Calculated properties

Ti₂Ta₂Co (No. 139), point defect Ti_Co⁰, 25-atom supercell, referenced to the pure elements / BEEF-vdW (remark: doubtful: it includes the strain energy of another functional's geometry) / formation energy 1.1 eV